Compound; Case; Theory; Remark; Charge state with minimum formation energy at the GaN VBM [e]; Stable defect charge state at E_F = E_C of GaN [e]
nitrogen vacancy near the interface of (1-100)-oriented GaN with Si3N4; 1.6 Å into the GaN from interface 2, site bonded to 4 Ga; r²SCAN; "one site in one model; shallow levels aren't counted"; 1; 0.00
nitrogen vacancy near the interface of (0001)-oriented GaN with Al2SiO5; in the GaN, 1.5 Å away from interface 1 with Al2SiO5, gallium face (0001); r²SCAN; "one site in one model; shallow levels aren't counted; the defect moves or rebonds away from this site; includes a wider rearrangement of the stack"; 3; 1